DFT results

formula; symmetry; case; experimental value; theory; remark; VBM depth below vacuum [eV]
double perovskite PtZnLa2O6(010) surface; -; 8.6 Å thin film; -; vdW-DF; -; 5.18
orthorhombic ordered Cd0.5Zn0.5O(010) surface; Pna21; 6.9 Å thin film; -; r²SCAN+D3(BJ)-ATM; -; 5.98
trigonal Cu2ScYO4(11-20) surface; P-3m1; 8.4 Å thin film; -; r²SCAN+rVV10; -; 3.99
monoclinic ordered Mg0.5Zn0.5S0.75Te0.25(010) surface; Cm; 8.0 Å thin film; -; GGA-PBEsol; -; 6.02
trigonal TiLiCsF6(11-20) surface; P312; 5.3 Å thin film; -; GGA-PBEsol; -; 8.72
monoclinic ordered W0.5Mo0.5S1.5Te0.5; Cm; 2D sheet, layer number N = 1; -; r²SCAN+D3(BJ); doubtful; 6.06
ZnAs2; P21/c; (001) surface, 3.9 Å film; -; HSE12; -; 5.64
MgZn4S3Te2; R3m; (11-20) surface, 4.0 Å film; -; OFR2; -; 5.97
monoclinic GaAgTe2(010) surface; P21/c; 12.2 Å thin film; -; GGA-PBEsol; -; 5.14
MoW2S4Te2; -; neutral antisite tellurium on the sulfur sublattice (site 4 of 4) in a sheet, supercell size: 27 atoms; -; HSE; doubtful; 5.14
monoclinic Mg6SSe5(010) surface; C2/m; 11.5 Å thin film; -; SCAN; -; 5.26
tetragonal ordered Ga0.2Al0.8N(100) surface; I-4; 13.9 Å thin film; -; DFT-LDA; -; 5.94
monoclinic SnI2O6F2; P21; 2D sheet, 2L; -; r²SCAN+SOC; doubtful; 7.33
monoclinic CrRbCl3(110) surface; C2/c; 12.0 Å thin film; -; r²SCAN+rVV10; not the ground state; 3.81
SiP2; -; germanium substituting for phosphorus (site 2 of 4) in a sheet, 1 out of 32; -; HSE; -; 5.92
monoclinic SnCuSbSe3(010) surface; P21/m; 4.0 Å thin film; -; GGA-PBEsol; -; 4.97
monoclinic ordered Sr0.5Ca0.5O2(010) surface; C2/m; 9.5 Å thin film; -; HISS; -; 5.25
trigonal InNa3Cl6(0001) surface; P-31c; 12.4 Å thin film; -; HSE12s; -; 9.46
Ca2LaSbO6; P21/c; (001) surface, 4.1 Å film; -; r²SCAN; -; 3.93
monoclinic CdK2SbH(010) surface; P21/m; 9.6 Å thin film; -; rMS-RPBEl; -; 3.23
tetragonal AlIn2As2Sb(100) surface; I-4m2; 4.3 Å thin film; -; r²SCAN; -; 4.97
anti-PbCl2-type Rb2Te(010) surface; -; 11.0 Å thin film; Rb2Te (phase not stated): ionisation energy = 3.7 eV (photoemission threshold); optB88-vdW; -; 3.40
Sn2Ge3Se2Te3; R3m; (11-20) surface, 4.2 Å film; -; HSE; -; 5.15
Bi2NiF8; -; neutral vacancy on the fluorine sublattice (next to 1 Ni) in a sheet, supercell size: 33 atoms; -; LDA+U; doubtful; 5.49